DFT results

formula & symmetry & theory & magnetic moment [Bohr magnetons per atom] \\
\hline
ordered Zr$_{0.5}$Ti$_{1.5}$Se$_{3}$ & R$\bar{3}$, #148 & DFT (r2SCAN) & 0.00 \\
Ti4CoIr3 & I4/mmm & DFT (r2SCAN) & 0.00 \\
neptunium tetrachloride & I4$_{1}$/amd, #141 & r²SCAN+rVV10 & 0.60 \\
Eu$_{2}$KSi$_{4}$O$_{10}$F & P2$_{1}$/c, #14 & DFT (r2SCAN) & 0.78 \\